First-principles data

| formula | space group | functional | total magnetic moment per atom [μ_B/atom] |
|---|---|---|---|
| cerium rhodium silicide (CeRh<sub>6</sub>Si<sub>4</sub>) | P-6m2 | r²SCAN | 0.0 |
| rubidium gadolinium magnesium telluride (RbGdMgTe<sub>3</sub>) | Cmcm | r²SCAN+rVV10 | 0.0 |
| thallium indium chromium bromide (Tl<sub>2</sub>InCrBr<sub>6</sub>) | P2<sub>1</sub>/c | r²SCAN+U+rVV10 | 0.0 |
| Sc<sub>6</sub>Co<sub>2</sub>Bi intermetallic | Immm | r²SCAN | 0.0 |
| Sr2CeRhO6 | P21/c | r²SCAN | 0.1 |
| Y<sub>2</sub>FePt<sub>9</sub> intermetallic | P4/mmm | r²SCAN | 0.4 |
| barium zinc antimonide (Ba<sub>2</sub>ZnSb) | Amm2 | r²SCAN+rVV10 | 0.2 |
| BaFe<sub>2</sub>Ga<sub>9</sub> intermetallic | P6/mmm | r²SCAN | 0.0 |
| iron titanium oxide (Fe<sub>6</sub>Ti<sub>4</sub>O<sub>15</sub>) | P-1 | r²SCAN+U | 0.6 |
| cesium cobalt oxide (Cs<sub>3</sub>CoO<sub>2</sub>) | Pnma | r²SCAN+rVV10 | 0.0 |
| barium lanthanum platinum oxide (Ba<sub>2</sub>LaPtO<sub>6</sub>) | Fm-3m | r²SCAN | 0.1 |
| CrMn2Si6 | C222 | r²SCAN | 0.0 |
| GdAgSi | P-62m | r²SCAN | 0.0 |
| sodium iron tantalum selenide (NaFeTaSe<sub>3</sub>) | P2<sub>1</sub>/m | r²SCAN | 0.0 |
| Br6 Cs1 Mn1 Se1 | P1 | r²SCAN+U+rVV10 | 0.0 |
| Cl1 Co1 Mo1 O4 | P4/nmm | r²SCAN+U+rVV10 | 0.0 |